Calculated properties

bare CoSi2(111), ending in a Si-Co-Si trilayer, surface Co atom (bonded to 7 Si, and to Br of the adsorbate; 0.5 Å below the adsorbate-free surface's top heavy atom; one of 2 alike) beside intact adsorbed TiBr4, coverage 0.91 per nm²; PBEsol ΔSCF on r²SCAN+rVV10 geometries (remark: its lab check passed, but had no case like this; partly dissociated, with a bond stretched by over 18%; at best metastable, as a reacted form is lower); Co 2p3/2 binding energy shift relative to the substrate peak -0.31 eV